Task: estimate the optB88-vdW result for hexagonal WS2 in P63/mmc, No. 194 (2H polytype, in tension along [10-10], other stresses relaxed) (remark: the same calculation in r2SCAN+rVV10 missed its lab check).
Answer: ideal strength in tension (first peak of the true stress vs. strain curve) 26.5 GPa

Task: estimate the r²SCAN+rVV10 on r²SCAN geometries result for the recoil ejection of Cl from the surface of GaN (0001) bearing three Cl atoms for each four Ga atoms of the top layer (kick along the outward normal to the Cl atom, which has 2 Cl-Ga bonds to the surface and lies 0.24 Å below the highest atom, 1.05 nm² cell at 0 K) (remark: not checked against measurements).
Answer: neutral Cl removal energy at frozen geometry 4.54 eV

Task: estimate the RPBE//rev-vdW-DF2 result for the step HCOOH* → CHOH* + O* on hfac-precovered Rh(111) (1.3 hfac/nm²) (1.57 nm² cell, hfac: hexafluoroacetylacetonate) (remark: not checked against measurements).
Answer: reaction energy with each species adsorbed separately 0.55 eV

Q: What does harmonic transition-state theory on RPBE//rev-vdW-DF2 give for the elementary step SiCl4(ads) → SiCl3(ads) + Cl(ads) on PF3-precovered (2.9 nm⁻²) δ-Ni2Si(100) with Ni termination, indexed in the b < a < c setting (1.05 nm² cell) (remark: the layer rearranges into a higher form than its reference, and a lower one may exist; the saddle is mainly another motion than the bond's breaking)?
A: The 300 °C reverse rate constant per site at unit coverages, log10(k/s⁻¹) is 0.1.